Simulation summary

C in Fd-3m, Tc on C's site, charge +1, spin 1, about Td symmetry, nucleus: Tc with 12 C at 1.84 to 2.58 Å, part of the defect and with the most spin / PBEsol on HSE06 geometries (remark: transition-metal guests' couplings missed their lab check; the orbital term is left out, and may be large) / a_iso for technetium-99 -117 MHz / ⁹⁹Tc dipolar hyperfine constant b (A∥ = a + 2b) 0.00 MHz